Computed values

alpha-GeTe (R3m), interstitial Au
functional: r²SCAN+rVV10
shortest Au–Ge bond length, q = -1: 2.43 Å